First-principles data

crystal; symmetry; case; functional; result
ZrTaOs; P4/nmm; -; DFT (r2SCAN); E_form -0.39 eV per atom
corundum-type Mg4Ta2O9; P-3c1; (0001) surface; DFT (r2SCAN); "electron affinity at the semilocal level 0.78 eV; E_vac − E_VBM (semilocal DFT) 5.69 eV"